Compound  Space group  System  Functional  Remark  Result
BaMo2O4  Cmcm  -  r²SCAN+D3(BJ)  -  density of states within about 0.4 eV of the Fermi level 0.290 states/eV per atom
Ru2Si  Fm-3m  at 4 GPa  r2SCAN meta-GGA  -  lowest optical phonon at the zone centre (negative if imaginary) 201.2 cm⁻¹
YBiO2I2  P4mm  +3% biaxial strain in the (001) plane  r²SCAN+D3(BJ)  -  volume 24.9 Å³ per atom
SnHgS2  P3m1  +1.5% uniaxial strain along [11-20]  r2SCAN meta-GGA  without LO-TO splitting  highest zone-center phonon frequency 346 cm⁻¹
CaLaAgSeTe2  Cmcm  -  TM  -  calculated band gap 0.91 eV
Zn2Mg2SeTe3  R3m  -  r2SCAN meta-GGA  -  formation energy -0.89 eV per atom
Pt2FePd5  I4/mmm  -  EAM (force field)  -  shear modulus (Hill average) 66.21 GPa; Young's modulus (Hill average) 181.8 GPa; highest zone-centre vibration of the computed cell 236.9 cm⁻¹; energy of mixing from PtPd3 and PtFe3 in the Pm-3m structure -23.92 meV/atom; Poisson's ratio (Hill average) 0.373; longitudinal speed of sound in a polycrystal 4.786 km/s
TiAs  P-6m2  -2% biaxial strain in the (0001) plane  AM05  -  volume 16.5 Å³ per atom
HfTi2C  Cmmm  -  WC  -  density of states within about 0.2 eV of the Fermi level 0.810 states/eV per atom; mean Fermi velocity 2.807 10⁵ m/s
MnPtBr6  R-3  -  r2SCAN meta-GGA  doubtful  hole mass (harmonic mean over directions) 1.744 m_e
YNi4Sn  Cmmm  -  DFT (PBEsol)  -  volume 14.8 Å³ per atom
Ba4N2BrI  R-3m  -  SCAN  -  mean electron effective mass 0.56 electron masses